Simulation summary

compound & system & method & shortest Cl(adsorbate)-Rh(surface) bond length [Å] & shortest Ge(adsorbate)-Rh(surface) bond length [Å] \\
\hline
GeCl$_4$ adsorbate on the clean (111) surface of rhodium & coverage 1.01 per nm², reacted: split into Ge (on Rh) and 4 × Cl (on Rh), 4 Ge-Cl bonds opened & r2SCAN+rVV10 & 2.40 & 2.35 \\